Compound & Space group & Case & Theory & Calculated electronic band gap [eV] \\
\hline
LuGe & Cmcm & using the YGe cell parameters & r²SCAN+SOC & 0.00 \\